Computed values

* a-InZnO (In:Zn = 1:5), O atom (bonded to 4 Zn at 1.91 to 2.05 Å), melt-quench model no. 2, without defects: DFT-r2SCAN (remark: such values missed their lab check; a learned potential made the glass; the sign means little, as η is near 1) ¹⁷O quadrupole coupling C_Q (eQV_zz/h) 2.02 MHz, η (EFG) 0.92